Simulation summary

Within r2SCAN meta-GGA, tetragonal CFeY (P4₂/mmc) is found to have a largest atomic moment of 2.14 μB, a magnetisation of 0.00 T, a size of the spin polarisation at Fermi level of 0.0 % and a lead of parallel spins over the best other order of -209 meV per magnetic atom.

tetragonal Fe₂O₆U (P4₂/mnm) was studied in r2SCAN+U, where its largest atomic moment equals 3.99 μB, its magnetisation equals 0.00 T and its lead of parallel spins over the best other order equals -116 meV per magnetic atom.

Within r2SCAN meta-GGA, monoclinic MnVO₄·H₂O (C2/c) is found to have a largest atomic moment of 3.17 μB, a magnetisation of 0.00 T and a lead of parallel spins over the best other order of -23 meV per magnetic atom.

Within DFT (PBE), rhombohedral F₆MnV (R3̄) is found to have a largest atomic moment of 4.05 μB, a magnetisation of 0.00 T and a lead of parallel spins over the best other order of -16 meV per magnetic atom.